Calculated properties

compound  symmetry  system  functional  remark  result
carborundum  F-43m, no. 216  interstitial fluorine at the 30° Shockley partial with an carbon core, Burgers vector 1/6⟨112⟩, line along ⟨110⟩, glide plane (111), core structure: glide set, with its core atoms paired along the line, one defect per 12.3 Å of line  r²SCAN  not checked against measurements  charge transition level ε(0/-1) at the dislocation core, relative to the bulk VBM 0.56 eV; charge transition level ε(+1/-1) in the bulk, relative to the VBM 0.71 eV
elemental silicon  Fd-3m, no. 227  90° Shockley partial dislocation with an Mg interstitial, Burgers vector 1/6⟨112⟩, line along ⟨110⟩, glide plane (111), core structure: glide set, with the single-period reconstruction, one defect per 15.4 Å of line  r²SCAN  not checked against measurements  charge transition level ε(+2/+1) at the dislocation core, relative to the bulk VBM 0.21 eV; charge transition level ε(+2/+1) in the bulk, relative to the VBM 0.58 eV
aluminium arsenide  F-43m, no. 216  O_As at the As core of the 30° Shockley partial dislocation, Burgers vector 1/6⟨112⟩, line along ⟨110⟩, glide plane (111), core structure: glide set, with its core atoms paired along the line, one defect per 16.1 Å of line  r²SCAN  not checked against measurements  charge transition level ε(+1/0) in the bulk, relative to the VBM 1.14 eV; charge transition level ε(0/-1) in the bulk, relative to the VBM 1.29 eV
aluminium antimonide  F-43m, no. 216  silicon on the aluminum sublattice at the Sb-core 30° Shockley partial dislocation, Burgers vector 1/6⟨112⟩, line along ⟨110⟩, glide plane (111), core structure: glide set, with its core atoms paired along the line, one defect per 17.5 Å of line  r²SCAN  not checked against measurements; includes the potential of a charged line, which depends on the cell  charge transition level ε(+1/-1) at the dislocation core, relative to the bulk VBM 0.53 eV
gallium monoarsenide  F-43m, no. 216  Fe substituting for Ga at the As-core vacancy-type Frank partial dislocation, b = 1/3⟨111⟩, ξ = ⟨110⟩, SF plane (111), best core geometry from the search, supercell length 16.0 Å per defect along the line  r²SCAN  not checked against measurements  charge transition level ε(0/-1) in the bulk, relative to the VBM 0.48 eV
ZnSe  F-43m  As on Se's site at the Zn core of the 30° Shockley partial, Burgers vector 1/6⟨112⟩, line along ⟨110⟩, glide plane (111), core structure: glide set, unreconstructed, one defect per 16.0 Å of line  r²SCAN  not checked against measurements  charge transition level ε(0/-1) in the bulk, relative to the VBM 0.28 eV
AlN  P63mc  Be on Al's site at the threading screw (c-type) dislocation, Burgers vector [0001], line along [0001], lowest core structure found, one defect per 10.0 Å of line  r²SCAN  not checked against measurements  charge transition level ε(+1/-1) at the dislocation core, relative to the bulk VBM 2.11 eV; charge transition level ε(0/-1) in the bulk, relative to the VBM 0.51 eV